Computed values

crystal & symmetry & method & remark & density [g/cm³] & experiment \\
\hline
Sm$_{4}$O$_{4}$Se$_{3}$ & Amm2, no. 38 & r2SCAN meta-GGA & 4f levels left out & 7.09 & Sm4O4Se3 (phase not stated): density = 7.08 g/cm³ (directly measured density) \\